DFT results

We ran DD-PBE0 on HSE06 geometries on iridium at a substitutional site (Ir_C) in diamond (C) (charge 0, spin 1/2, about C3v symmetry, nucleus: C with 4 C at 1.49 to 1.56 Å, 2.69 Å from the atom with the most spin, mean of 3 alike) and found that its ¹³C Fermi contact term a is 14.2 MHz, its dipolar part of the ¹³C hyperfine interaction, (A∥ − A_iso)/2 is 1.68 MHz and its net spin within the atom's Voronoi cell is 0.021 electrons. We ran DD-PBE0 on HSE06 geometries on interstitial Si in 3C-SiC (space group F-43m) (3C polytype, charge +2, spin 1, about C3v symmetry, nucleus: C with 4 Si at 1.87 to 1.91 Å, 4.73 Å from the atom with the most spin, mean of 3 alike) (remark: the ground state is unsure; the cell is far too small for this state) and found that its ¹³C Fermi contact term a is 10.2 MHz, its dipolar part of the ¹³C hyperfine interaction, (A∥ − A_iso)/2 is 0.04 MHz and its net spin within the atom's Voronoi cell is 0.006 electrons.